- unsupported 6-cation-layer slab model of the rutile (P42/mnm) TiO2 (101) surface, 2 adsorbed NH3 per face in a 2×1 cell (50 Å²): r2SCAN+rVV10 (remark: not checked against measurements; these methods wrongly put other TiO2 phases below rutile) E_rel (refs. bulk P42/mnm rutile and free NH3, 0 K) 139.0 meV per cation